Simulation summary

1. anti-B-sesquioxide-type trimagnesium dinitride (No. 12): r2SCAN meta-GGA nearest neighbours (Mg–N) 2.02 Å